{"compound": "orthorhombic Mo2C", "space_group": "Pbcn, orthorhombic", "system": "vacancy-mediated migration of Ag, on Mo's site, paired with a vacancy of Mo, axes a < c < b, rich limits set by the pure elements or spontaneous vacancies, ignoring other compounds", "method": "PBEsol on r²SCAN geometries", "remark": "the same calculation in r2SCAN missed its lab check; diffusion in real samples may be far faster", "activation energy of diffusion with equilibrium vacancies (Mo-rich) [eV]": 5.52, "activation energy of diffusion with equilibrium vacancies (C-rich) [eV]": 5.22}
{"compound": "HfZrO4", "space_group": "P21", "system": "Li on Zr's site, an ordered alloy", "method": "G0W0 from r²SCAN + r²SCAN relaxation energies", "remark": "the host's gap may be too narrow; the carriers probably lie mostly on the host's atoms; not converged with the cell's size; not checked against measurements", "transition level above valence band (-1/-3) [eV]": 1.62}
{"compound": "Pca2₁ ZrO2 with 6.25% In on cation sites, compensated by vacancies on 1.56% of O sites", "system": "clamped to the polar phase's (111) plane at 0% biaxial strain, in its own lowest orientation, one quasi-random Zr30In2O63 cell", "method": "GGA-PBEsol", "remark": "not checked against measurements", "energy relative to the polar Pca21 film [meV per formula unit]": 0.0}
{"compound": "reaction MoF6(g) + 2 NH3(g) → MoN(s) + 1/2 N2(g) + 6 HF(g)", "method": "r²SCAN+rVV10//rev-vdW-DF2", "remark": "this method missed its lab check, putting depositions too far uphill", "electronic reaction energy [eV]": 2.36, "reaction free energy with each gas at 1 bar (200 °C) [eV]": -0.12, "reaction free energy with each gas at 1 bar (300 °C) [eV]": -0.59, "reaction free energy with each gas at 1 bar (400 °C) [eV]": -1.05}
{"compound": "amorphous HfO2 on an amorphous InGaZnO4 substrate", "system": "O atom (bonded to 2 Zn at 1.87 to 2.12 Å, 1 Ga at 1.90 Å and 1 In at 2.29 Å; 4.5 Å from the defect's centre; 1.4 Å into the amorphous InGaZnO4 from the interface) at an O vacancy (charge +2; 2.4 Å into the amorphous InGaZnO4 from the interface) in a stack", "method": "PBEsol ΔSCF on HSE06 geometries", "remark": "atoms' shifts narrowly missed their lab check; one small model of the interface; includes a wider rearrangement of the stack; atoms move off their sites", "core-level O 1s binding-energy shift (relative to the same atom without the defect) [eV]": 0.76, "initial-state part of the O 1s shift (relative to the same atom without the defect) [eV]": 0.87, "final-state (screening) part of the O 1s shift (relative to the same atom without the defect) [eV]": -0.11}
{"compound": "gas-phase dissociation RhCp(CO)(thf) → RhCp(thf) + CO", "system": "thf: tetrahydrofuran", "method": "r²SCAN-D4//ωB97X-D3(BJ)", "remark": "not checked against measurements", "bond dissociation energy at 0 K [eV]": 2.49}
{"compound": "amorphous In-Ga-Zn oxide (In:Ga:Zn = 10:1:1)", "system": "O atom (bonded to 4 In; 2.66 Å from the defect) (the lower in coupling of 2 such) at an O vacancy with one H 3.1 Å away (charge -1; as H on metal; the missing O was bonded to 4 In; the metals nearest to the vacant site are In at 1.7 Å, In at 1.9 Å, In at 2.2 Å, In at 3.1 Å and In at 3.7 Å)", "method": "HSE06 on r²SCAN geometries", "remark": "such values missed their lab check; a learned potential made the glass; it may ionize in a larger cell; metals trap two of the electrons, and in HSE06 such forms are almost never as stable as charge +1; the sign means little, as η is near 1", "quadrupole coupling C_Q of ¹⁷O [MHz]": -1.94}
{"compound": "iridium interstitial in amorphous ZnSnO3", "system": "mean over cells' lowest sites", "method": "DD-PBE0 on r²SCAN geometries", "remark": "not checked against measurements; a learned potential made the glass; charge or spin leaves the guest in some cells; an electronic state is unsure; a charge between them is left out, as it didn't stay on the guest", "transition level above valence band (+3/-1) [eV]": 2.70}
{"compound": "indium zinc oxide (amorphous, 1 In per 2 Zn)", "system": "H atom (neighbours Zn at 1.67 Å (which has 4 O), Zn at 1.96 Å (4 O), In at 1.96 Å (6 O); nearest O at 2.34 and 2.43 Å) at interstitial H (charge -1; as H on metal; nearest metals Zn at 1.7 Å, Zn at 2.0 Å, In at 2.0 Å, In at 2.8 Å and Zn at 3.3 Å)", "method": "HSE06 on r²SCAN geometries", "remark": "such values missed their lab check, which had only other elements; a learned potential made the glass; it may ionize in a larger cell; usually not the lowest form at this charge", "quadrupole coupling C_Q of ²H [MHz]": 0.046, "field-gradient asymmetry η": 0.80}
{"compound": "A-La2O3", "system": "complex of an Al-on-La substitution and a missing O atom (AlLa–VO), charge -1, spin 1/2, on the O site with 4 La at a mean 2.39 Å, about Cs symmetry, nucleus: La with 6 O at 2.38 to 2.84 Å, with the most spin, mean of 2 alike", "method": "DD-PBE0 on HSE06 geometries", "remark": "hardly checked against measurements for such a metal; the orbital term is left out, and may be large; the isotropic part lacks core polarization", "isotropic ¹³⁹La hyperfine coupling a [MHz]": 70.7, "axial ¹³⁹La hyperfine coupling b (A∥ = a + 2b) [MHz]": 14.2}
{"compound": "Sb-doped 2H-MoSe2 (P63/mmc) with 1% of Se sites substituted (3.2×10²⁰ cm⁻³)", "system": "bulk layered crystal, periodic array of neutral dopants, at the undoped r2SCAN+rVV10 lattice, no spin-orbit coupling", "method": "r²SCAN on r²SCAN+rVV10 geometries", "remark": "the same calculation in HSE06 missed its lab check", "calculated change in the band gap on doping (between the host-like band edges) [eV]": -0.026}
{"compound": "cubic ordered Ga0.25Al0.75P", "space_group": "P-43m, cubic", "system": "N interstitial (N_i), an ordered alloy", "method": "DD-RSH-CAM", "remark": "a lower state may be missing; a charge may not be stable; this method missed its lab check", "highest stable charge [e]": 2}
{"compound": "trigonal Ni2Al3", "space_group": "P-3m1, trigonal", "system": "vacancy-mediated migration of Zr, on Al's site, paired with a vacancy of Al", "method": "optB86b-vdW on r²SCAN geometries", "remark": "not checked against measurements; an upper bound; activation energies built on it missed their lab check", "migration barrier (within the (001) plane) [eV]": 1.36, "upper bound on the migration barrier (in all three dimensions) [eV]": 1.67, "top of the highest hop in which the guest moves (above the lowest guest-vacancy pair) [eV]": 0.48}
{"compound": "amorphous indium gallium zinc oxide with an atomic ratio of In:Ga:Zn = 2:1:3", "system": "Zn atom (bonded to 4 O at 1.97 to 2.05 Å), defect-free, quenched sample 5", "method": "LAK on r²SCAN geometries", "remark": "such values missed their lab check; a learned potential made the glass", "quadrupole coupling C_Q of ⁶⁷Zn [MHz]": -10.8}
{"compound": "shorted capacitor of wurtzite AlN (0001) on Pt(111) and under Ti-ended TiN(111)", "system": "8 cation planes thick, fcc Pt and rock-salt TiN strained to fit the film, abrupt single-domain model, polarized toward the top interface", "method": "HSE06 band edges on the r²SCAN+rVV10 line-up", "remark": "this method missed its lab check; an electrode reconstructed", "electron barrier (interface that the polarization points away from) [eV]": 3.55, "electron barrier (interface that the polarization points toward) [eV]": 2.67, "hole barrier (interface that the polarization points away from) [eV]": 2.09, "hole barrier (interface that the polarization points toward) [eV]": 2.98}
{"compound": "baddeleyite-type HfO2", "system": "complex of a Nb-on-Hf substitution and a N interstitial (Nb_Hf–N_i), charge -1, spin 1/2, about C1 symmetry", "method": "HSE06", "remark": "this charge is never the stable one", "net spin on all the Hf atoms [electrons]": 0.03, "net spin on all the N atoms [electrons]": 0.02, "net spin on all the Nb atoms [electrons]": 0.80, "net spin on all the O atoms [electrons]": 0.15}